{"compound": "GeRh2SiZn4(11-20) slab", "space_group": "P-6m2, No. 187", "system": "4.1 Å thick", "method": "r2SCAN+SOC", "remark": "doubtful: it includes the strain energy of another functional's geometry", "surface energy per unit area [J m-2]": 1.39}
{"compound": "potassium niobate (KNbO3)", "space_group": "Amm2, No. 38", "method": "optB88-vdW", "remark": "doubtful", "harmonic average of the effective mass of holes over crystal directions [m_0]": 1.612}
{"compound": "Hf3S6Se2Zr", "space_group": "P3m1, No. 156", "system": "neutral antisite zirconium on the hafnium sublattice (site 3 of 3), 36-site supercell, all Δμ = 0 relative to the elemental phases", "method": "r2SCAN+D3(BJ)", "defect formation enthalpy ΔHf [eV]": 0.02}
{"compound": "PtCuAl4 intermetallic", "space_group": "C2/m, No. 12", "system": "(100) facet, 13.4 Å thick", "method": "HSEsol", "calculated band gap [eV]": 0.00}
{"compound": "FeIr4Co3 intermetallic", "space_group": "I4/mmm, No. 139", "system": "neutral antisite iron on the iridium sublattice, 32-site supercell, all Δμ = 0 relative to the elemental phases", "method": "SOGGA", "remark": "doubtful: it includes the strain energy of another functional's geometry", "defect formation enthalpy ΔHf [eV]": 0.35}
{"compound": "Sc3Au3ZnSn2 intermetallic", "space_group": "Amm2, No. 38", "method": "r2SCAN+D3(BJ)+SOC", "remark": "doubtful: it includes the strain energy of another functional's geometry", "E_f [eV per atom]": -0.75}
{"compound": "delafossite CeKS2", "method": "HSE06", "remark": "doubtful", "calculated max. energy gap near EF [eV]": 2.648}
{"compound": "AsGaIn6P2Sb4", "space_group": "Cm, No. 8", "method": "PBEsol", "ΔH_mix relative to In6GaAs3Sb4 (Cm) and In6GaP3Sb4 (Cm) [meV/atom]": -1.978}
{"compound": "V2B3 (vanadium boride)", "space_group": "Cmcm, No. 63", "measured": "formation enthalpy -345.18 kJ/mol (298 K)", "method": "LDA", "remark": "doubtful: it includes the strain energy of another functional's geometry", "E_f [eV per atom]": -0.85}
{"compound": "ITeV", "space_group": "P21/m, No. 11", "method": "PBEsol+DMFT", "largest persistent d-electron local moment in the paramagnet [μB]": 2.219, "maximum instantaneous local moment of a d shell [μB]": 2.654}
{"compound": "MgAg2SnSe4", "space_group": "I-42m", "method": "r²SCAN", "harmonic average of the effective mass of holes over crystal directions [m_0]": 0.232}
{"compound": "Hg3Zn5Te8 (mercury zinc telluride)", "space_group": "Cm, No. 8", "system": "copper substituting for zinc (site 3 of 4), 1 out of 10", "method": "r²SCAN", "substitution energy [eV]": 1.13}
{"compound": "TiNb2WC2 (titanium niobium tungsten carbide)", "space_group": "Pm, No. 6", "system": "silicon substituting for carbon (next to 5 Nb and 1 Ti), 1 out of 8", "method": "r²SCAN", "a-axis lattice constant [Å]": 4.890, "unit-cell parameter b [Å]": 3.121, "unit-cell parameter c [Å]": 10.87, "mean distance between the dopant and its 6 nearest neighbours [Å]": 2.374, "change in cell volume per atom [%]": 3.822}
{"compound": "V2ZnN", "space_group": "R-3m", "system": "neutral Zn vacancy, 28-atom cell, from the pure elements", "method": "OFR2", "remark": "doubtful: it includes the strain energy of another functional's geometry", "defect formation enthalpy ΔHf [eV]": 1.98}
{"compound": "As2GaIn3N2(010) slab", "space_group": "Cm, No. 8", "system": "3.8 Å thick", "method": "EV93", "ionization potential (IP) [eV]": 4.90}
{"compound": "chalcopyrite magnesium silicon arsenide", "system": "palladium substituting for silicon, 1 out of 16", "method": "LDA", "remark": "doubtful", "net μ_spin per cell [μB]": 0.381, "maximum local spin moment [μB]": 0.077}
{"compound": "CdHg2ZnS4 (cadmium mercury zinc sulfide)", "space_group": "R3m, No. 160", "method": "GW (G0W0@HSE06)", "calculated max. energy gap near EF [eV]": 1.236, "calculated energy gap between occupied and unoccupied states [eV]": 1.236}
{"compound": "Ru5Ge", "space_group": "P2/m", "method": "mBEEF", "density of states N(E) averaged over approximately EF ± 0.4 eV [states/eV per atom]": 1.018}
{"compound": "AsCuFeO6Sb", "space_group": "R3, No. 146", "method": "PBEsol", "remark": "doubtful: the cell and its end members may not have kept one structure", "ΔH_mix relative to FeCuAs2O6 (R3) and FeCuSb2O6 (R3) [meV/atom]": 14.21}
{"compound": "BaScAuTe3", "space_group": "P21/m", "system": "(010) surface, 13.0 Å film", "method": "HSEsol", "ionization potential (IP) [eV]": 5.07}
{"compound": "Y3RhGa3Sn2 intermetallic", "system": "(10-10) slab, ~12 Å thick, indexed on the ordered crystal's axes", "method": "r²SCAN", "density of states N(E) averaged over approximately EF ± 0.2 eV [states/eV per atom]": 0.467}
{"compound": "Ag4BiSb", "space_group": "F-43m", "system": "neutral Bi-on-Sb antisite, 48-atom cell, from the pure elements", "method": "HSE06", "remark": "doubtful: it includes the strain energy of another functional's geometry", "defect formation enthalpy ΔHf [eV]": -0.28}
{"compound": "CdCu2S2Se2Sn", "space_group": "Fmm2, No. 42", "system": "bismuth substituting for tin, 1 out of 4", "method": "LDA", "remark": "doubtful", "net μ_spin per cell [μB]": 0.000, "maximum local spin moment [μB]": 0.000}
{"compound": "Ca4Pd2N", "space_group": "I4/mmm", "system": "neutral N vacancy, 35-atom cell", "method": "HSE06", "density of states N(E) averaged over approximately EF ± 0.4 eV [states/eV per atom]": 0.392}